Computed values

Within r²SCAN, tetragonal Nb5Ge3 is found to have an interband contribution to ε2 at 0.5 eV of 79, an interband contribution to ε2 at 0.75 eV of 46, an interband contribution to ε2 at 1 eV of 32, an interband contribution to ε2 at 1.25 eV of 30, an interband contribution to ε2 at 1.5 eV of 24 and an interband contribution to ε2 at 2 eV of 20.

Within r²SCAN, La4RuIn (F-43m, cubic) is found to have a DOS at EF of 0.71 per eV per atom.

Sr3Pd3Ag (Cmcm, orthorhombic) was studied in r²SCAN, where its average volume per atom equals 25.4 Å³/atom.

Ti6CrRu5 (Immm) was studied in r²SCAN, where its magnetic moment per atom equals 0.11 μB/atom.

SnBi2Te (P4/nmm, tetragonal) was studied in HSE06, where its calculated band-gap energy equals 0.00 eV.

Ni2IrSb (P4/mmm, tetragonal) was studied in HSE06, where its calculated band-gap energy equals 0.00 eV.

Rb2DyBiSe4 (P2/m, monoclinic) was studied in r2SCAN+rVV10 (remark: 4f levels left out), where its calculated minimum vertical gap between the valence and conduction bands equals 2.26 eV.

cubic RbPbCl3 was studied in r2SCAN+rVV10, where its electron effective mass for density of states calculations equals 0.97 m0, its effective density of states at the conduction band edge at 300 K equals 2.4e+19 cm^-3, its CB1–CB2 separation equals 0.00 eV, its mh* equals 0.21 m0, its DOS effective mass m*_DOS (holes) equals 0.20 m0 and its VB effective density of states at 300 K equals 2.3e+18 cm^-3.

Within r²SCAN, CoSbS3 (Pnma, orthorhombic) is found to have an energy separation ΔE to the next valence band of 0.17 eV.

Within r2SCAN with spin–orbit coupling, Bi2SbS4I (C2/m, monoclinic) is found to have a valence-band spin splitting of 0.00 meV, a VB spin-splitting coefficient α of 0.00 eV Å, a spin-splitting energy ΔE (CB) of 0.00 meV and a coefficient α of the linear-in-k spin splitting in the conduction band of 0.00 eV Å.

Within r2SCAN+rVV10, C6H4F8N2P4 (P-1, triclinic) is found to have a 2p orbital population per N atom (occupied states) of 4.0, a band center ε_2p − E_VBM of occupied N states of -5.06 eV, a 2p orbital population per F atom (occupied states) of 5.5 and a band center ε_2p − E_VBM of occupied F states of -5.62 eV.

Within r²SCAN, Mg4NiSn (Immm, orthorhombic) is found to have a ρλ along the worst axis of 36.0 ×10⁻¹⁶ Ω m².